Calculated properties

DFT-r2SCAN run on Ni2PtSi6 in C2/c, (22-1) surface, no spin finished: surface energy σ = 1.1 J/m2
DFT-r2SCAN run on Ta2Cd4O9 in Cc, (310) facet finished: surface energy σ = 1.0 J/m2
DFT-r2SCAN run on takedaite (calcium orthoborate), (01-15) facet finished: surface energy σ = 0.9 J/m2
DFT-r2SCAN run on WNb12Ta3Cu16O48 in C2, (110) facet (remark: perhaps lowered by a distortion) finished: surface energy σ = 0.6 J/m2
DFT-r2SCAN run on GaFe in Pmna, (001) facet finished: surface energy σ = 1.1 J/m2
DFT-r2SCAN run on Au4Ag in I4/m, (121) facet finished: surface energy σ = 0.9 J/m2
DFT-r2SCAN run on Al6ZnOs4Si in P2, (001) facet finished: surface energy σ = 2.4 J/m2
DFT-r2SCAN run on Sn6Cu3Ir8Zr7Sc3Li4Sb4 in Cm, (401) facet (remark: may be polar) finished: surface energy σ = 1.6 J/m2